Simulation summary

Task: estimate the PBEsol+DMFT result for a (11-20) film of NiAuIn2 (about 8 Å thick).
Answer: largest local d moment surviving at long times in the paramagnet 0.057 μ_B, instantaneous d-shell moment (maximum over sites) 0.948 μ_B and quasiparticle mass enhancement factor m*/mb 1.135

Q: What does PBEsol+DMFT give for a neutral Zr vacancy in ZrNb2Al [P4/mmm] (32-atom cell)?
A: The largest local d moment surviving at long times in the paramagnet is 0.155 μ_B and the instantaneous d-shell moment (maximum over sites) is 1.753 μ_B.

Task: estimate the PBEsol+DMFT result for TlCoCl₃ (thallium cobalt trichloride) [#194].
Answer: largest local d moment surviving at long times in the paramagnet 2.868 μ_B and instantaneous d-shell moment (maximum over sites) 2.892 μ_B

Q: What does PBEsol+DMFT give for Cu₄CrSe₄ [#121] (remark: doubtful: the run may have ended in a false, metastable or unconverged electronic or spin state)?
A: The largest local d moment surviving at long times in the paramagnet is 3.040 μ_B and the instantaneous d-shell moment (maximum over sites) is 3.447 μ_B.

Task: estimate the PBEsol+DMFT result for a (010) film of MnFe6Al5 (about 12 Å thick ({110} on the underlying cubic axes)).
Answer: largest local d moment surviving at long times in the paramagnet 2.206 μ_B and instantaneous d-shell moment (maximum over sites) 2.742 μ_B

Q: What does PBEsol+DMFT give for vanadium-site ruthenium in alpha-vanadia [#59] (1 out of 8)?
A: The largest local d moment surviving at long times in the paramagnet is 0.711 μ_B and the instantaneous d-shell moment (maximum over sites) is 1.585 μ_B.

Task: estimate the PBEsol+DMFT result for Ba2CaRuO6 [Fm-3m] (remark: not the ground state).
Answer: largest local d moment surviving at long times in the paramagnet 1.374 μ_B, instantaneous d-shell moment (maximum over sites) 2.073 μ_B and quasiparticle mass enhancement factor m*/mb 2.157

Task: estimate the PBEsol+DMFT result for gallium-site iron in B2 CoGa [#221] (1 out of 16).
Answer: largest local d moment surviving at long times in the paramagnet 2.520 μ_B and instantaneous d-shell moment (maximum over sites) 2.720 μ_B